With PBEsol + SOC, we obtain for rock-salt PaAs a Drude plasma energy of 2.5 eV, a root-mean-square Fermi velocity of 0.19 ×10⁶ m/s, an Allen–Dynes logarithmically averaged phonon energy of 11 meV, a ħω̄_2 of 15 meV, a λ⟨ω²⟩ of 19 meV² and a phonon energy ħω where cumulative λ(ω) reaches λ/2 of 12 meV.
With r2SCAN, we obtain for NbAu2 (#191) (at a temperature of 300 K) (remark: These force constants put the top of the spectrum at 198 cm⁻¹, where frozen waves give 189, so the fit is doubtful) a frequency at which the normalised accumulated lattice thermal conductivity reaches 50% of 85 cm^-1 and a frequency at which the normalised accumulated lattice thermal conductivity reaches 90% of 151 cm^-1.
With HSE06, we obtain for YAgF4 (#123) an ion-clamped dielectric constant of 2.45, a real part of the refractive index of 1.56, a linear birefringence of 0.003, a normal-incidence reflectivity from ε_∞ of 0.048 and an electronic polarisability of 6.62 Å³ per formula unit.
Calculations on Ag2ZnGeS4 (#31) with r2SCAN (remark: signs depend on the cell's orientation) yield an ionic contribution to the Pockels coefficient r33 of -1.17 pm/V, an ionic contribution to the Pockels coefficient r23 of 0.98 pm/V, an ionic contribution to the Pockels coefficient r42 of 0.43 pm/V, an ionic contribution to the Pockels coefficient r51 of 1.11 pm/V and an ionic contribution to the Pockels coefficient r13 of 0.51 pm/V.
Calculations on Sr3Ni2O6 (#167) (at a temperature of 300 K) with r2SCAN+U yield a phonon thermal conductivity (κ_ph) of 5.0 W/m·K, an isotopically pure lattice thermal conductivity of 5.0 W/m·K, a lattice thermal conductivity of a polycrystal with 100 nm grains of 3.4 W/m·K, a lattice heat diffusivity of 1.9 mm²/s, a constant-volume heat capacity of 2.65 MJ/(m³ K) and a heat-capacity-weighted anharmonic phonon linewidth as a percentage of frequency of 2.5.
With r2SCAN+U, we obtain for Ba3Fe2RhO9 (#186) (at a temperature of 300 K) a lattice thermal conductivity along the a axis within a single 100 nm grain of 2.5 W/m·K, a lattice thermal conductivity along the b axis within a single 100 nm grain of 2.5 W/m·K and an intragrain lattice thermal conductivity along c for a grain size of 100 nm of 2.0 W/m·K.
With r2SCAN+U, we obtain for 9R-BaMnO3 (R-3m) (at 600 K) a phonon thermal conductivity (κ_ph) of 3.2 W/m·K, an isotopically pure lattice thermal conductivity of 3.2 W/m·K, a lattice thermal conductivity of a polycrystal with 100 nm grains of 2.7 W/m·K, a lattice heat diffusivity of 1.1 mm²/s, a constant-volume heat capacity of 2.98 MJ/(m³ K) and a heat-capacity-weighted anharmonic phonon linewidth as a percentage of frequency of 3.2.
Calculations on Na2Ho2B2TeO10 (#14) (at a temperature of 600 K) with r2SCAN yield a frequency at which the normalised accumulated lattice thermal conductivity reaches 50% of 56 cm^-1 and a frequency at which the normalised accumulated lattice thermal conductivity reaches 90% of 297 cm^-1.